gaseous AsMe3, name: trimethylarsine | binary-encounter-Bethe (BEB) theory on Hartree-Fock orbitals with an ωB97M-V threshold (remark: this method missed its lab check) | peak total electron-impact ionisation cross-section: 13.0 Å²
bare Mo(110), C atom (bonded to 3 H and C; one of 4 alike) of intact adsorbed Hf(NEtMe)4, coverage 0.65 per nm² | RPBE ΔSCF on r2SCAN+rVV10 geometries (remark: not checked against measurements; a charge-transfer final state, so the main line may lie higher) | core-level C 1s binding-energy shift (relative to C bonded to 3 H and C in gaseous Hf(NEtMe)4, after adding the adsorbate-free surface's work function): -0.19 eV
(Li, Hf)-codoped w-AlN with Li on 8.33% and Hf on 16.7% of cation sites, stress-free, one quasi-random Al36Hf8Li4N48 cell | HSE06 on r2SCAN+rVV10 geometries (remark: this method missed its lab check) | calculated E_gap (counting any defect levels): 2.70 eV
niobium disilicide [P6222, hexagonal], platinum diffusing by the vacancy mechanism, on Nb's site, paired with a vacancy of Nb | r²SCAN | Bader charge on Pt in the most stable configuration: -1.16 e | μ(Pt) in the lowest-energy state: 0 μB | defect-induced volume change upon relaxation, lowest-energy state: -7.1 Å3 | minimum Pt-Si distance in the ground state: 2.56 Å | minimum Pt-Nb distance in the ground state: 3.20 Å
the reaction SiCl2CH3* → SiClCH3* + Cl* on Si-terminated HfSi(210) (axes b < c < a) | optB88-vdW//rev-vdW-DF2 (remark: the same calculation in rev-vdW-DF2 missed its lab check) | activation energy (E_a) relative to the adsorbed reactant state: 0.08 eV
amorphous In-Ga-Zn oxide (In:Ga:Zn = 1:4:1), O atom (bonded to 2 Ga and 2 Zn; 2.69 Å from the defect) at an O vacancy holding one H (charge -1; as H on metal; the missing O was bonded to 1 In, 1 Ga and 2 Zn; nearest metals Zn at 1.9 Å, Zn at 2.0 Å, Ga at 2.2 Å, In at 2.2 Å and Ga at 3.4 Å) | r²SCAN (remark: not checked against measurements; a learned potential made the glass; metals trap two of the electrons, and in HSE06 such forms are almost never as stable as charge +1; includes a lasting rearrangement of the glass; without the cell's charged background, about 0.2 eV higher per unit of positive charge; with the core hole its sign may differ) | initial-state O 1s core-level shift (CLS) from the mean O binding energy in the defect-free film: 0.50 eV | initial-state chemical shift of the O 1s XPS binding energy from the same atom's defect-free value: 0.07 eV
corundum (aluminium oxide), silicon–zirconium complex (Si(Al)–Zr(Al)), charge -1, spin 1/2, about C1 symmetry, nucleus: Si with 3 O at 1.74 to 1.76 Å, part of the defect, 2.5 Å from the atom with the most spin | r2SCAN on HSE06 geometries (remark: this charge is never the stable one) | Voronoi atomic spin population ρ: 0.017 electrons
an extra Ag atom in amorphous Zn2SiO4, charge +1, Fermi level at mid-gap, mean over cells' lowest sites | PBEsol on r2SCAN geometries (remark: not checked against measurements; a learned potential made the glass; the glass settled further in some cells) | solution energy referenced to bulk Ag: 0.50 eV | solution energy referenced to the isolated Ag atom: -2.59 eV
3C-gallium(III) phosphide, magnesium–nitrogen complex (Mg(Ga)–N(P)), charge -1, atom: N with 3 Ga at 2.00 Å and 1 Mg at 2.11 Å, part of the defect | r²SCAN | net Bader charge on N in the ground state: -1.53 e
near-interface O vacancy in polar-face SiO2/4H-SiC interface model 3, 1.9 Å into the amorphous SiO2 from interface 1, the Si face, (0001), of 4H-SiC against SiO2, total charge 0, reaction: Si-Si + H2 → Si-H + H-Si | r2SCAN+rVV10 (remark: one path at one site in one model; not checked against measurements) | apparent reaction barrier measured from the isolated neutral site and gaseous H2: 1.69 eV | final-state energy on the reaction path, measured from the unreacted neutral site and isolated H2: -0.91 eV
otherwise bare InN(11-20), reaction CH3* + H* → CH4(g) (recombinative desorption) at two bonded surface atoms (In-CH3 and N-H), 1.40 nm² cell | RPBE//r2SCAN+rVV10 (remark: not checked against measurements; the surface rearranged as it relaxed) | energy change of reaction, final state = separated products: 0.52 eV | reaction energy to the adsorbed products, before desorption: 0.66 eV | energy of desorption of the gaseous product: -0.14 eV
metathesis reaction YCl3(g) + SiH3N(CH3)2(g) → Y(N(CH3)2)Cl2(g) + SiH3Cl(g) | collision-limit rate theory on ωB97M-V//ωB97X-D3(BJ) (remark: not checked against measurements; no saddle was found, and the real rate may be far lower; the pair may be trapped as a complex) | log10 of an upper limit on the rate constant (cm³ molecule⁻¹ s⁻¹) at 100 °C in the high-pressure limit: -19.4 | log10 of an upper limit on the rate constant (cm³ molecule⁻¹ s⁻¹) at 200 °C in the high-pressure limit: -17.4 | log10 of an upper limit on the rate constant (cm³ molecule⁻¹ s⁻¹) at 300 °C in the high-pressure limit: -16.1 | log10 of an upper limit on the rate constant (cm³ molecule⁻¹ s⁻¹) at 400 °C in the high-pressure limit: -15.1
Cu on Si's site near the interface of pseudomorphic Si0.75Ge0.25 on Si(001), 2.0 Å into the Si0.75Ge0.25 from interface 1, at a site bonded to 4 Si | TASK (remark: one site in one model; one charge is only metastable) | thermodynamic charge-state transition energy (+1/0) from the valence band top of Si0.75Ge0.25: -0.18 eV | thermodynamic charge-state transition energy (-2/-3) from the valence band top of Si0.75Ge0.25: 0.96 eV
carbon [Fd-3m, cubic], boron–oxygen complex (B(C)–O(C)), charge -2, spin 1/2, about C1 symmetry, nucleus: C with 4 C at 1.47 to 1.55 Å, 1.47 Å from the atom with the most spin, the lower in isotropic coupling's size of 2 such | PBEsol on HSE06 geometries | isotropic ¹³C hyperfine coupling constant: -14.2 MHz | ¹³C anisotropic hyperfine parameter b (A∥ = a + 2b): 0.92 MHz | Voronoi atomic spin population ρ: 0.002 electrons
cobalt metal [P63/mmc, hexagonal], in shear on (11-22) along [-1-123], other stresses relaxed | GGA-PBEsol | ΔV/V_0 at shear strain γ = 1.4%: 0.0 % | ΔV/V_0 at shear strain γ = 3.5%: 0.1 % | ΔV/V_0 at shear strain γ = 7%: 0.3 % | ΔV/V_0 at shear strain γ = 10.5%: 0.7 % | ΔV/V_0 at shear strain γ = 12.2%: 0.9 % | ΔV/V_0 at shear strain γ = 14%: 1.2 %
Si–C cleavage reaction Si(OH)F2–CH3 + OH⁻ + N(CH3)4⁺ in water (cluster model of low-κ OSG), 3 further explicit waters, etchant at 1 mol/L, its parts already together, associative path | ωB97M-V/SMD//B3LYP-D4 (remark: this method missed its lab check) | Gibbs energy of activation at 25 °C taken as the largest increase from the reactants or any preceding minimum: 140.6 kJ mol⁻¹ | log10 of the pseudo-first-order Eyring rate constant per bond in s⁻¹ at 25 °C and 1 mol/L preassociated etchant: -11.8
amorphous indium zinc oxide with an atomic In:Zn ratio of 1:2, Zn atom (bonded to 4 O at 1.96 to 2.08 Å), defect-free, quenched sample 6 | LAK on r2SCAN geometries (remark: such values missed their lab check; a learned potential made the glass) | C_Q(⁶⁷Zn): -19.1 MHz
hydroxyl-covered β-Ga2O3(010) slab with 5.8 terminal and 5.8 bridging OH per nm² of surface, surface O atom (bonded to H and Ga, and to Si of the adsorbate; donating an H bond to O; 0.2 Å above the adsorbate-free surface's top heavy atom) beside the adsorbed product of the step O-H* + Si2Cl6 → O-Si(SiCl3)Cl2* + HCl (SiCl3 = trichlorosilyl), coverage 0.73 per nm² | r2SCAN+rVV10 (remark: the product may have lower forms) | d(O–H): 1.00 Å | d(O–Ga): 1.93 Å | O–Si bond length to the adsorbate: 1.80 Å | H···acceptor distance of the hydrogen bond donated to O: 1.64 Å
ordered Mg0.75Cd0.25Te [P-43m, cubic], rhenium-for-cadmium substitution, an ordered alloy, with the pure elements as reservoirs | HSE (remark: a hybrid suits this metal reservoir poorly; not checked against measurements) | formation energy ΔE_f with the Fermi level at the center of the bandgap: 4.18 eV | equilibrium charge state for a mid-gap Fermi level: 0.00 e | formation energy at the VBM for charge state +2: 2.92 eV | formation energy at the VBM for charge state +1: 3.28 eV | formation energy at the VBM for charge state 0: 4.18 eV
SiH3SiHSiH3 adsorbed on Co/Si-terminated CoSi(100) precovered with 1.3 iPr-amd per nm², 1.56 nm² cell, iPr-amd: N,N'-diisopropylacetamidinate | optB88-vdW//rev-vdW-DF2 (remark: the same calculation in rev-vdW-DF2 missed its lab check on clean surfaces) | formation energy ΔE_f with respect to gaseous SiH4 and H2: -2.33 eV
Ir(111), with a quarter layer of O in fcc hollows (2×2), band of the bend of CH bonded to two C, Ir and Pt (mixed with the rock of CH2 bonded to C and Ir; the 4th highest in wavenumber of 4 such; 2 modes per cell) at the reacting site after the step Pt(MeCp)Me3 → C9H15Pt* + H* (Pt(MeCp)Me3 dissociates at a C-H bond of the ring's methyl), 1.0 nm² cell | rev-vdW-DF2 (remark: not checked against measurements; the product may have lower forms) | I_IR per cell (E ⊥ surface): 74 km/mol
substitutional phosphorus on the selenium sublattice of an unsupported 2H-WSe2 monolayer at 2% tensile biaxial strain | HSE (remark: such sites, shapes and spins missed their lab check) | total spin magnetization for charge state +1: 0.0 μB | minimum P–W distance for defect charge +1: 2.34 Å | P Bader charge, charge state +1: -0.55 e | total spin magnetization for charge state 0: 1 μB | minimum P–W distance for defect charge 0: 2.39 Å | P Bader charge, charge state 0: -0.58 e
baddeleyite-type hafnium dioxide, barium-for-hafnium substitution, charge -1, spin 1/2, about C1 symmetry, nucleus: O with 3 Hf at 2.05 to 2.12 Å, 2.66 Å from the atom with the most spin | HSE (remark: this charge is never the stable one) | integrated p spin density inside the atomic PAW sphere: 0.020 electrons
zirconium trialuminide [I4/mmm, tetragonal], fluorine–vacancy complex (F(i)–V(Zr)), D023 structure | r²SCAN (remark: not checked against measurements) | E_f − E_f,min for F sites, Al-rich limit bounded by zero native defect formation energy: 0.00 eV | E_f − E_f,min for F sites, Zr-rich limit bounded by zero native defect formation energy: 1.50 eV | formation energy relative to the most stable F site, at the midpoint of the chemical potential range: 0.10 eV
indium gallium zinc oxide [P2/m, monoclinic], lithium–fluorine complex (Li(Zn)–F(i)), Ga and Zn ordered in rows, charge +1, spin 3/2, about C1 symmetry, nucleus: In with 6 O at 2.15 to 2.25 Å, 5.08 Å from the atom with the most spin | DD-PBE0 on HSE06 geometries | ¹¹⁵In nuclear quadrupole coupling constant: 198 MHz | Voronoi atomic spin population ρ: -0.001 electrons
Mg-doped layered hexagonal ZnS (50% of cation sites, layers held flat), stress-free, one quasi-random Zn24Mg24S48 cell | GGA-PBEsol (remark: not checked against measurements) | energy relative to the wurtzite phase: 180.2 meV per formula unit
HfO2/SiO2 (IL)/Si(001), added O atom (bonded to 2 Si at 1.62 Å with an angle of 162°; 3.5 Å into the Si from the Si/SiO2 interface at the channel's upper face) at interstitial O (charge 0; 3.5 Å into the Si from the Si/SiO2 interface at the channel's upper face) in a stack | PBEsol ΔSCF on HSE06 geometries (remark: atoms' shifts narrowly missed their lab check; one small model of the interface; includes this model's interface dipole) | O 1s XPS chemical shift from the mean line inside the amorphous SiO2 on the top face of the channel in the defect-free stack: -1.40 eV | O 1s initial-state shift relative to the mean line in the amorphous SiO2 atop the channel, without the defect: -0.18 eV | final-state contribution to the O 1s core-level shift, referenced to the mean line in the defect-free amorphous SiO2 on the channel's upper face: -1.22 eV
GaN(10-10), with one NH2 on each top Ga and one H on each top N, 0.99 nm² cell | r2SCAN+rVV10 | highest occupied state of the slab's upper half relative to the vacuum level: -5.35 eV | vacuum-referenced CBM projected on the upper half of the slab: -2.49 eV
N_O in amorphous In-Ga-Zn-O (In:Ga:Zn = 1:1:4) | DD-PBE0 (remark: a learned potential made the glass; not checked against measurements, and a related check on crystals missed) | standard deviation over sites of the Fermi level at which charge states +1 and -1 have equal formation energy: 0.22 eV | site-to-site standard deviation of the charge transition level ε(+1/-1) relative to the VBM: 0.20 eV
monoclinic zirconium oxide [P21/c, monoclinic], gold-for-zirconium substitution, charge -2, spin 1/2, about C1 symmetry, nucleus: O with 2 Zr at 2.00 to 2.09 Å and 1 Au at 2.08 Å, 2.08 Å from the atom with the most spin | HSE | ¹⁷O hyperfine coupling (A_xx + A_yy + A_zz)/3: -72.4 MHz | uniaxial hyperfine constant b of the oxygen-17 nucleus (A∥ = a + 2b): -17.6 MHz | ¹⁷O NQCC: -3.64 MHz | asymmetry parameter of the electric-field-gradient (EFG) tensor: 0.21 | Voronoi atomic spin population ρ: 0.109 electrons | s-orbital spin population in the atom's PAW sphere: 0.009 electrons
dipalladium silicide [P-62m, hexagonal], free-standing 0.19 nm thick (0001) film, 1 atomic layer, both faces Pd/Si-terminated and cut 1.75 Å above the next Pd/Si layer, 300 K, current along [11-20] | r²SCAN (remark: not checked against measurements) | conductivity ratio σ/σ_bulk assuming equal, constant relaxation times: 4.13
amorphous gallium zinc oxide with an atomic Ga:Zn ratio of 5:1, Ga atom (bonded to 4 O; 2.82 Å from the defect) at interstitial H (charge -1; as H on metal; nearest metals Ga at 1.5 Å, Ga at 2.7 Å, Ga at 2.8 Å, Ga at 3.2 Å and Zn at 3.4 Å) | HSE06 on r2SCAN geometries (remark: such values missed their lab check; a learned potential made the glass; usually not the lowest form at this charge) | ⁷¹Ga QCC (C_Q): -8.2 MHz